Calculated properties

DFT (r2SCAN) run on TaRu2RhAl2 (P4mm, No. 99), neutral point defect V_Rh (site 2 of 2), 48-atom cell finished: average outward movement of the atoms coordinating the defect site = -0.053 Å, largest displacement of a host atom = 0.131 Å
DFT (r2SCAN) run on In5Al2PAs6 (Imm2, No. 44), neutral point defect V_As (site 1 of 6), 28-atom cell finished: average outward movement of the atoms coordinating the defect site = -0.108 Å, largest displacement of a host atom = 0.887 Å
DFT (r2SCAN) run on CaMg5Se6 (C2/m, No. 12), neutral point defect V_Mg (site 1 of 3), 36-atom cell finished: average outward movement of the atoms coordinating the defect site = 0.070 Å, largest displacement of a host atom = 0.103 Å
DFT (r2SCAN) run on post-perovskite MnGeO3, neutral point defect V_Ge, 30-atom cell (remark: not the ground state) finished: average outward movement of the atoms coordinating the defect site = 0.243 Å, largest displacement of a host atom = 0.370 Å